Calculated properties

Within DFT-r2SCAN, NiTiY (P4/nmm) is found to have a room-temperature resistivity of 49.0 μΩ cm. Within PBEsol with spin–orbit coupling, purple plague (Al2Au) (Fm-3m) is found to have a room-temperature resistivity of 6.9 μΩ cm. When Al2Au (Fm-3m) is measured, the resistivity is 7.9 μΩ cm (face-centred cubic).